amorphous SiO2 surface with an OH density of 4.1 nm⁻², reaction O-[C4H12NSi]* + HfCp(OMe)3 → O-Hf(C5H5)(OMe)2* + [C4H12NSi]OMe (HfCp(OMe)3 = (cyclopentadienyl)trimethoxohafnium) at a full inhibitor layer of bis(dimethylamino)dimethylsilane (bound by SiMe2(NMe2)2 + H* → SiC4H12N* + C2H7N; 2.1 per nm²), 1.45 nm² periodic slab, gas held at 10 Pa by transition-state theory on optB88-vdW//r2SCAN+rVV10 (remark: not checked against measurements; an unconfirmed saddle; one patch of a glass that a learned potential made; the separated products may be too high; the slab has a lower form; with estimated vibrations) -> log10(net TOF / s⁻¹) at 150 °C, without competing reactions -15.1, log10(net TOF / s⁻¹) at 250 °C, without competing reactions -13.4, log10(net TOF / s⁻¹) at 350 °C, without competing reactions -12.2